Simulation summary

dmap release from surface-bound AlH2(dmap) on Al-terminated Ni2Al3(10-11), with both fragments remaining adsorbed, dmap: 1-dimethylamino-2-propoxide / RPBE//rev-vdW-DF2 (remark: the surface itself rearranges; the barrier may be too low, as DFT didn't follow the whole path; DFT didn't follow the whole path) / energy barrier for the surface reaction from the adsorbed initial state 1.45 eV / apparent activation energy relative to the gas-phase reactant 0.05 eV
the reaction IrF6* → IrF5* + F* on Ir(111) precovered with 4.8 C2H5 per nm², 1.03 nm² cell / RPBE//rev-vdW-DF2 / energy barrier for the surface reaction from the adsorbed initial state 0.90 eV / apparent activation energy relative to the gas-phase reactant 0.80 eV / ETS(covered) − ETS(clean), both relative to the gas phase 1.54 eV
N2H4(ads) → NH2NH(ads) + H(ads) on Mo(321) at a Br precoverage of 6.3 nm⁻², surface cell area 1.11 nm² / RPBE//rev-vdW-DF2 (remark: the barrier may be too high, as the path starts above the reactants' lowest state) / energy barrier for the surface reaction from the adsorbed initial state 0.73 eV / reverse activation barrier from the separately adsorbed products 1.44 eV / ETS(covered) − ETS(clean), both relative to the gas phase 0.57 eV
reaction Hf(CH3OH)(MeCp)2N* → Hf(MeCp)2N* + CH3OH* on Hf/N-terminated HfN(100) / r²SCAN+rVV10//rev-vdW-DF2 (remark: the same calculation in rev-vdW-DF2 missed its lab check) / energy barrier for the surface reaction from the adsorbed initial state 0.08 eV
SiH(CH3)3(a) → SiH(CH3)2(a) + CH3(a) on oxygen-precovered ruthenium (0001) at 9.8 O nm⁻², surface cell area 1.02 nm² / rev-vdW-DF2 (remark: this method missed its lab check on clean surfaces' barriers; the barrier may be too high, as the path starts above the reactants' lowest state; the layer rearranges into a higher form than its reference, and a lower one may exist; DFT didn't follow the whole path) / energy barrier for the surface reaction from the adsorbed initial state 1.55 eV
splitting of CH2NH2* into CH2* and NH2* on the NiAl(100) surface with aluminum as the outermost layer / optB88-vdW//rev-vdW-DF2 (remark: the same calculation in rev-vdW-DF2 missed its lab check) / energy barrier for the surface reaction from the adsorbed initial state 1.20 eV
decomposition of SiH2Cl2* to SiHCl2* + H* over Co/Si-terminated CoSi(100) in the presence of coadsorbed CO (3.4 nm⁻²), surface cell area 1.17 nm² / optB88-vdW//rev-vdW-DF2 (remark: the same calculation in rev-vdW-DF2 missed its lab check on clean surfaces' barriers) / energy barrier for the surface reaction from the adsorbed initial state 0.34 eV / reverse activation barrier from the separately adsorbed products 0.12 eV / apparent activation energy relative to the gas-phase reactant -1.39 eV
reaction Ru(Me-amd)* → Ru* + Me-amd* on Al/Ru-terminated RuAl(110), Me-amd: N,N'-dimethylacetamidinate / RPBE//rev-vdW-DF2 / energy barrier for the surface reaction from the adsorbed initial state 1.16 eV
elementary step Mo(PF3)5* → Mo(PF3)4* + PF3* on the Mo/N termination of β-Mo2N(001) / RPBE//rev-vdW-DF2 (remark: the path may rise further; a lower path, on which other bonds change too, may exist; only an estimate, as no saddle converged) / energy barrier for the surface reaction from the adsorbed initial state 0.88 eV
reaction Al(Me-amd)(CH3)2* → Al(Me-amd)(CH3)* + CH3* on Al/Cu-terminated θ-CuAl2(101), Me-amd: N,N'-dimethylacetamidinate / RPBE//rev-vdW-DF2 (remark: the reactant is unbound in this method, so this means little) / energy barrier for the surface reaction from the adsorbed initial state 0.26 eV
reaction SiHCl3* → SiHCl2* + Cl* on Si-terminated MnP-type RhSi(011) (axes b < a < c) precovered with 7.6 Cl per nm², surface cell area 1.58 nm² / rev-vdW-DF2 (remark: this method missed its lab check on clean surfaces' barriers; the layer rearranges into a higher form than its reference, and a lower one may exist) / energy barrier for the surface reaction from the adsorbed initial state 2.00 eV / apparent activation energy relative to the gas-phase reactant 1.67 eV
dissociation of RhH(CO)4* into RhH(CO)3* and CO* on the Rh(111) surface precovered with CO at 7.9 nm⁻², surface cell area 1.01 nm² / optB88-vdW//rev-vdW-DF2 (remark: the same calculation in rev-vdW-DF2 missed its lab check on clean surfaces' barriers; a bond is so stretched that an adsorbate may be little more than its pieces; a ligand is bound by another atom than usual; a pose with a barely broken bond is lower; an adsorbed state may be short-lived; the saddle has no imaginary mode on a rigid slab; the top lies below the separated reactants or products) / energy barrier for the surface reaction from the adsorbed initial state -0.06 eV
loss of one F atom from adsorbed PF3 to the Pt(111) surface, leaving PF2* and F* / r²SCAN+rVV10//rev-vdW-DF2 (remark: the same calculation in rev-vdW-DF2 missed its lab check) / energy barrier for the surface reaction from the adsorbed initial state 1.40 eV / apparent activation energy relative to the gas-phase reactant -0.88 eV
reaction Ni(iPr-amd)2* → Ni(iPr-amd)* + iPr-amd* on Ni/Si-terminated NiSi(111) precovered with 2.6 H per nm², 1.54 nm² cell, iPr-amd: N,N'-diisopropylacetamidinate / rev-vdW-DF2 (remark: this method missed its lab check on clean surfaces' barriers; the layer rearranges into a higher form than its reference, and a lower one may exist) / energy barrier for the surface reaction from the adsorbed initial state 0.09 eV
SiH2I2* dissociation to SiH2I* + I* on the (110) face of Si-terminated Mo3Si carrying 3.7 PF3 per nm², surface cell area 1.35 nm² / rev-vdW-DF2 (remark: this method missed its lab check on clean surfaces' barriers; the layer rearranges into a higher form than its reference, and a lower one may exist; only an estimate, as no saddle converged) / energy barrier for the surface reaction from the adsorbed initial state 0.06 eV / reverse activation barrier from the separately adsorbed products 0.69 eV / apparent activation energy relative to the gas-phase reactant -0.91 eV / ETS(covered) − ETS(clean), both relative to the gas phase 0.81 eV
SiH3OCH3* decomposition to CH3O* and SiH3* over the Si-terminated (210) facet of HfSi (lattice parameters ordered b < c < a) / RPBE//rev-vdW-DF2 / energy barrier for the surface reaction from the adsorbed initial state 0.28 eV / apparent activation energy relative to the gas-phase reactant -0.46 eV